First-principles data

According to optB86b-vdW, Ti3Si (Pm-3n, no. 223) has a density of states within about 0.2 eV of the Fermi level of 1.509 states/eV per atom. At the hybrid DFT (HSE06) level, Hf2ZrN2 (R3m, no. 160) shows a density of states within about 0.2 eV of the Fermi level of 0.419 states/eV per atom. At the HISS level, SrTaN2 (R-3m, no. 166) (at the lattice parameters of CaTaN2) shows a density of states within about 0.2 eV of the Fermi level of 0.253 states/eV per atom and a mean Fermi velocity of 7.303 10⁵ m/s. At the hybrid DFT (HSE06) level, SnSiGe2 (P3m1) shows a density of states within about 0.2 eV of the Fermi level of 0.012 states/eV per atom. According to BEEF-vdW, MgHf2Ir3 (P4/mmm, no. 123) (at the lattice parameters of MgNb2Ir3) has a density of states within about 0.2 eV of the Fermi level of 0.502 states/eV per atom. According to DFT (r2SCAN), HfIrGe2 (P4/nmm, no. 129) has a density of states within about 0.2 eV of the Fermi level of 0.330 states/eV per atom. At the optB88-vdW level, Mg3Sc4Rh (P4/mmm, no. 123) shows a density of states within about 0.2 eV of the Fermi level of 1.017 states/eV per atom and a largest spin moment on one atom of 0.000 μB. At the PBEsol+SOC level, Cd2Cu2SiGe (P-6m2, no. 187) shows a density of states within about 0.2 eV of the Fermi level of 0.386 states/eV per atom. At the HSEsol level, WPd2 (Immm, no. 71) (+1% (001) biaxial strain) shows a density of states within about 0.2 eV of the Fermi level of 0.406 states/eV per atom, a mean Fermi velocity of 6.767 10⁵ m/s, an energy relative to the unstrained cell of 5.029 meV/atom and a mean in-plane stress, positive in tension of 5.477 GPa. According to HSE12, MnGa2Al6 (P-62m) (remark: doubtful) has a density of states within about 0.2 eV of the Fermi level of 0.205 states/eV per atom. According to DFT (PBEsol), Ta3HfW2 (P4/mmm, no. 123) has a density of states within about 0.2 eV of the Fermi level of 1.006 states/eV per atom, a shear modulus (Hill average) of 68.38 GPa, a Young's modulus (Hill average) of 184.6 GPa, an elastic constant C11 of 327.4 GPa, an elastic constant C12 of 146.0 GPa and an elastic constant C13 of 152.3 GPa. According to DFT (PBEsol), VRe2 (I4/mmm) has a density of states within about 0.2 eV of the Fermi level of 0.746 states/eV per atom and a mean Fermi velocity of 5.846 10⁵ m/s. According to DFT (LDA), Ag2CuSbTe4 (I-42m) has a density of states within about 0.2 eV of the Fermi level of 0.457 states/eV per atom, a shear modulus (Hill average) of 11.19 GPa, a Young's modulus (Hill average) of 31.40 GPa, an elastic constant C11 of 65.81 GPa, an elastic constant C12 of 47.85 GPa and an elastic constant C13 of 49.19 GPa. According to rev-vdW-DF2, ordered Ta0.5Nb0.5 (Fd-3m, no. 227) has a density of states within about 0.2 eV of the Fermi level of 1.416 states/eV per atom and a mean Fermi velocity of 5.400 10⁵ m/s. According to SCAN, ZnNi2Si2 (I4/mmm, no. 139) has a density of states within about 0.2 eV of the Fermi level of 0.462 states/eV per atom. According to AM05, Pt2Ag5 (C2/m) has a density of states within about 0.2 eV of the Fermi level of 0.339 states/eV per atom.